{"formula": "orthorhombic In3Ga3PAs5", "sg": "Pmm2, No. 25", "case": "Va_As^{×} (site 1 of 3), 24 atoms per supercell", "xc": "GGA-PBEsol", "remark": "doubtful: the moment doesn't fit the electron count, so bands are partly filled on this k-mesh", "cell spin magnetic moment [μB]": 0.667, "highest spin moment of any atom [μB]": 0.076}
{"formula": "trigonal MgZn3O4", "sg": "P3m1, No. 156", "case": "Ag_Mg, sublattice concentration 1/4", "xc": "PW91", "cell spin magnetic moment [μB]": 1, "highest spin moment of any atom [μB]": 0.318}
{"formula": "orthorhombic NaAlSTe", "sg": "Pmm2, No. 25", "case": "Bi_Te, sublattice concentration 1/8", "xc": "GGA-PBEsol", "remark": "doubtful", "cell spin magnetic moment [μB]": 0.406, "highest spin moment of any atom [μB]": 0.120}
{"formula": "tetragonal ZrGeO4", "sg": "I-4m2, No. 119", "case": "Nb_Zr, sublattice concentration 1/5", "xc": "GGA-PBEsol", "remark": "doubtful: the moment doesn't fit the electron count, so bands are partly filled on this k-mesh", "cell spin magnetic moment [μB]": 0.778, "highest spin moment of any atom [μB]": 0.269}
{"formula": "hexagonal InGaSe2", "sg": "P63mc, No. 186", "case": "Hg_Ga, -1.5% biaxial strain in the (0001) plane, 1/8 doping", "xc": "PBE+D3(BJ)", "remark": "doubtful: the moment doesn't fit the electron count, so bands are partly filled on this k-mesh", "cell spin magnetic moment [μB]": 0.550, "highest spin moment of any atom [μB]": 0.021}
{"formula": "Pb5HfTi4O15", "sg": "Cm", "case": "neutral Pb vacancy (site 4 of 5), 25-atom cell", "xc": "r²SCAN", "remark": "doubtful: the moment doesn't fit the electron count, so bands are partly filled on this k-mesh", "cell spin magnetic moment [μB]": 0.566, "highest spin moment of any atom [μB]": 0.111}
{"formula": "Si3Ge7", "sg": "R3m", "case": "neutral Si interstitial, 40-atom cell", "xc": "GGA-PBEsol", "remark": "doubtful", "cell spin magnetic moment [μB]": 0.193, "highest spin moment of any atom [μB]": 0.030}
{"formula": "Cu3PS4", "sg": "Pmn21", "case": "neutral Cu vacancy (site 1 of 2), 32-atom cell", "xc": "TPSS", "remark": "doubtful", "cell spin magnetic moment [μB]": 0.001, "highest spin moment of any atom [μB]": 0.000}
{"formula": "rhombohedral GeSi9", "sg": "R3m, No. 160", "case": "Ga_Si (site 5 of 9), sublattice concentration 1/36", "xc": "WC", "remark": "doubtful", "cell spin magnetic moment [μB]": 0.000, "highest spin moment of any atom [μB]": 0.000}
{"formula": "trigonal PtSSe", "sg": "P3m1, No. 156", "case": "Bi_Pt (next to 6 Se), sublattice concentration 1/8", "xc": "vdW-DF-cx", "remark": "doubtful", "cell spin magnetic moment [μB]": 0.001, "highest spin moment of any atom [μB]": 0.000}
{"formula": "wurtzite MgTe", "sg": "P63mc", "case": "neutral Mg vacancy, 36-atom cell", "xc": "PBE+D3(BJ)", "remark": "doubtful", "cell spin magnetic moment [μB]": 2}
{"formula": "hexagonal Gd2O3", "sg": "P-3m1, No. 164", "case": "Y_Gd, sublattice concentration 1/12", "xc": "GGA-PBEsol", "cell spin magnetic moment [μB]": 77, "highest spin moment of any atom [μB]": 6.759}
{"formula": "monoclinic LuAlO3", "sg": "Cm, No. 8", "case": "Va_Lu^{×} (7-fold site), 30 atoms per supercell", "xc": "LAK", "cell spin magnetic moment [μB]": 3, "highest spin moment of any atom [μB]": 0.427}
{"formula": "cubic K2BiNbO6", "sg": "Fm-3m, No. 225", "case": "Zr_Bi, sublattice concentration 1/4", "xc": "RPBE", "remark": "doubtful", "cell spin magnetic moment [μB]": 0.000, "highest spin moment of any atom [μB]": 0.000}
{"formula": "BC8 C", "case": "Ga_C, sublattice concentration 1/32", "xc": "GGA-PBEsol", "remark": "doubtful: the moment doesn't fit the electron count, so bands are partly filled on this k-mesh", "cell spin magnetic moment [μB]": 0.792, "highest spin moment of any atom [μB]": 0.227}
{"formula": "monoclinic Ba2SrTi3O9", "sg": "Pm, No. 6", "case": "Sc_Ti (site 1 of 2), sublattice concentration 1/6", "xc": "GGA-PBE", "remark": "doubtful", "cell spin magnetic moment [μB]": 0.474, "highest spin moment of any atom [μB]": 0.043}